Calculated properties

A surface N atom (bonded to 3 Si; 2.0 Å below the adsorbate-free surface's top heavy atom; N-Si 1.75 to 1.77 Å; one of 2 alike) beside intact adsorbed SiMe3(NMe2) on pristine (10-10) facet of β-phase Si3N4 (coverage 0.76 per nm²) was studied in PBEsol ΔSCF on r2SCAN+rVV10 geometries (remark: its lab check passed, but had no case like this; a bond of the surface opens), where its N 1s core ionization energy (relative to the vacuum level of the surface with no adsorbate, calibrated using one experimental peak) equals 403.36 eV and its binding energy offset of the nitrogen 1s photoemission peak from the substrate's own peak equals -0.30 eV.
Within RPBE ΔSCF on r2SCAN+rVV10 geometries, a surface N atom (bonded to H and 3 Ti, and to Hf of the adsorbate; donating an H bond to Cl; 0.1 Å above the adsorbate-free surface's top heavy atom; one of 2 alike) beside intact adsorbed HfCl4 on TiN(111), with a full layer of NH in the places of the next N (coverage 1.08 per nm²) (remark: its lab check passed, but had no case like this; an idealized termination) is found to have a N 1s core-level binding energy relative to E_F (calibrated against one experimental peak) of 396.88 eV and a binding energy offset of the nitrogen 1s photoemission peak from the substrate's own peak of -0.34 eV.
An N atom (bonded to 2 C and Al, and to Hf of the surface; one of 2 alike) of intact adsorbed Al(NMe2)3 on hydroxylated monoclinic HfO2(-111), with 2.3 terminal OH and 2.3 bridging OH per nm² (coverage 0.76 per nm²) was studied in r2SCAN ΔSCF on r2SCAN+rVV10 geometries (remark: its lab check passed, but had no case like this), where its N 1s core ionization energy (relative to the vacuum level of the surface with no adsorbate, calibrated using one experimental peak) equals 402.95 eV.
Within PBEsol ΔSCF on r2SCAN+rVV10 geometries, a surface N atom (bonded to 3 Ga, and to Al of the adsorbate; 0.1 Å above the adsorbate-free surface's top heavy atom) beside intact adsorbed AlEt3 on bare (10-10) face of GaN (coverage 1.01 per nm²) (remark: its lab check passed, but had no case like this; at best metastable, as a reacted form is lower) is found to have a N 1s core ionization energy (relative to the vacuum level of the surface with no adsorbate, calibrated using one experimental peak) of 402.27 eV and a binding energy offset of the nitrogen 1s photoemission peak from the substrate's own peak of 0.19 eV.
Within RPBE ΔSCF on r2SCAN+rVV10 geometries, an N atom (bonded to 2 C and Ti, and to Cu of the surface; one of 2 alike) of intact adsorbed Ti(NMe2)4 on pristine Cu(111) (coverage 0.67 per nm²) (remark: its lab check passed, but had no case like this) is found to have a N 1s core-level binding energy relative to E_F (calibrated against one experimental peak) of 398.43 eV.
Within HSE06 ΔSCF on r2SCAN+rVV10 geometries, an N atom (in C6H18N3Ti; bonded to 2 C and Ti, and to In of the surface; one of 2 alike) of the adsorbed product of the step O-H* + Ti(NMe2)4 → O-Ti(NMe2)3* + HNMe2 on hydroxylated (111)-oriented slab of bixbyite In2O3 with 3.4 bridged OH groups per nm² (coverage 0.56 per nm²) (remark: its lab check passed, but had no case like this; the product may have lower forms) is found to have a N 1s core ionization energy (relative to the vacuum level of the surface with no adsorbate, calibrated using one experimental peak) of 402.42 eV.
An N atom (in C6H18N3Sn; bonded to 2 C and Sn; accepting an H bond from N) of the adsorbed product of the step N-H* + Sn(NMe2)4 → N-Sn(NMe2)3* + HNMe2 on AlN (10-10) face with all top aluminum sites singly occupied by NH2 and all top nitrogen sites singly occupied by hydrogen (coverage 1.08 per nm²) was studied in HSE06 ΔSCF on r2SCAN+rVV10 geometries (remark: its lab check passed, but had no case like this; the product may have lower forms), where its N 1s core ionization energy (relative to the vacuum level of the surface with no adsorbate, calibrated using one experimental peak) equals 401.91 eV and its binding energy offset of the nitrogen 1s photoemission peak from the substrate's own peak equals 0.97 eV.